Simulation summary

In3PAs2 (C2), C2 ordering, 56% unlike pairs | r2SCAN+D3(BJ) (remark: doubtful: it includes the strain energy of another functional's geometry) | ΔE relative to the C2 ordered structure (50% unlike pairs): 0.873 meV atom⁻¹